Calculated properties

At the DFT (PBEsol) level, hexagonal La2O3 (space group P-3m1) (remark: doubtful) shows a CBM effective mass of 1.28 m_e.

According to DFT (r2SCAN), ScGa2AlN4 (space group Pm) has a CBM effective mass of 0.29 m_e.

According to DFT (PBEsol), LiAgB2S4 (space group I-4) (+1.12% shear strain between [110] and [001]) has a CBM effective mass of 0.45 m_e.

At the r²SCAN+rVV10 level, In2Te5 (space group Cmc2_1) shows a CBM effective mass of 0.27 m_e.

According to WC, Mg2RuH6 (space group Fm-3m) (under uniaxial strain of +2% in the [111] direction) has a CBM effective mass of 0.71 m_e.

At the mBEEF level, bromoform (CHBr3) (space group P6_3) (at a pressure of 8 GPa) shows a CBM effective mass of 0.78 m_e.

According to HLE16, delafossite AgAlO2 (space group R-3m) (under uniaxial strain of +0.75% in the [11-20] direction) has a CBM effective mass of 0.48 m_e.

At the DFT-LDA level, Co2ClI5 (space group Amm2) (remark: doubtful: the gap is so narrow that the bands may be inverted) shows a CBM effective mass of 0.65 m_e.

According to GLLB-SC, Ba2Cl3Br (space group P-3m1) has a CBM effective mass of 0.48 m_e.

According to HSE12s+SOC, C6H8Cl2N2Ni (space group P2/c) has a CBM effective mass of 1.99 m_e.

At the DFT (PBEsol) level, Ac2O3 (space group P-3m1) (-3% equibiaxial strain in (0001)) shows a CBM effective mass of 0.31 m_e.

At the HLE16 level, Sr3In2O6 (space group I4/mmm) shows a CBM effective mass of 0.40 m_e.

According to MGGAC, C26H18Se2 (space group P-1) (at a pressure of 2 GPa) (remark: doubtful) has a CBM effective mass of 6.99 m_e.

According to PBEsol+D3, CuC2N3 (space group Cmcm) has a CBM effective mass of 0.33 m_e.

At the hybrid DFT (HSE06) level, InAl7P2As6 (space group Pm) shows a CBM effective mass of 0.31 m_e.

According to mBJ, C10H12N4O5Se (space group P1) (remark: doubtful) has a CBM effective mass of 8.89 m_e.

According to DFT (PBEsol), Zn6SSe2Te3 (space group Pm) has a CBM effective mass of 0.10 m_e.

At the optB88-vdW level, C4H10Se (space group P2_1) (at a pressure of 3 GPa) shows a CBM effective mass of 1.06 m_e.

At the DFT (PBEsol) level, Rb2NiPbO4 (space group P2/m) (remark: doubtful: the gap is so narrow that the bands may be inverted) shows a CBM effective mass of 0.44 m_e.

At the DFT (r2SCAN) level, Ba3ZrSn2O9 (space group P4/mmm) (at a pressure of 3 GPa) shows a CBM effective mass of 0.29 m_e.

According to HSE06+D3(BJ), C12H4N2Se2 (space group P-1) has a CBM effective mass of 1.65 m_e.

According to hybrid DFT (HSE06), SrCo2NiF8 (space group P2/m) (remark: not the ground state; doubtful) has a CBM effective mass of 3.20 m_e.

According to BEEF-vdW, Sr2SiO4 (space group I4/mmm) has a CBM effective mass of 0.39 m_e.

According to DFT (r2SCAN), MgZnSSe (space group R3m) has a CBM effective mass of 0.20 m_e.

According to DFT (r2SCAN), CdAlBSnO6 (space group R3) has a CBM effective mass of 0.38 m_e.

According to TM, C3H9ClSn (space group P21/m) has a CBM effective mass of 0.57 m_e.

At the r²SCAN+D3(BJ) level, C4H10N4O2 (space group P2_1/c) shows a CBM effective mass of 2.67 m_e.

At the DFT (r2SCAN) level, LaYSi2O7 (space group C2/c) (C2 ordered phase, 33% dissimilar pairs) shows a CBM effective mass of 0.59 m_e.

According to mTASK, RbYbSe2 (space group P6_3/mmc) has a CBM effective mass of 0.57 m_e.

At the r²SCAN+D3(BJ) level, C14H16N2Se6 (space group P-1) (at a pressure of 4 GPa) shows a CBM effective mass of 1.42 m_e.

According to LAK, CaB2Se4 (space group Cccm) has a CBM effective mass of 0.51 m_e.

At the rev-vdW-DF2 level, In5Ga3Se7S (space group P3m1) shows a CBM effective mass of 0.09 m_e.